Computed values

[DFT (PBE)] InBi (space group P4/nmm), (001) surface, 5.0 Å film: surface formation energy = 0.20 J m⁻²
[DFT (PBE)] θ-Al2O3 (001) surface, slab thickness = 11.0 Å: surface formation energy = 1.43 J m⁻² [measured: Al2O3 (phase not stated): mean surface energy 0.905 J/m² (polycrystal)]
[MACE-MPA-0 (machine-learned potential)] EuTe (001) surface (space group Fm-3m, no. 225), slab thickness = 6.4 Å: surface formation energy = 0.33 J m⁻²
[PET-OMat-S+D3(BJ) (machine-learned potential)] orthorhombic ZnGeN2 (100) surface, slab thickness = 8.3 Å: surface formation energy = 1.91 J m⁻²